DFT results

Task: estimate the EAM (force field) result for Cu<sub>2</sub>Au<sub>7</sub> (P-31m, trigonal).
Answer: V/N 15.9 Å3/atom